First-principles data

With PBEsol, we obtain for zirconium tantalum silicide (ZrTaSi) [P4/nmm, no. 129] a ρλ product along [001] of 28.52 10⁻¹⁶ Ω m².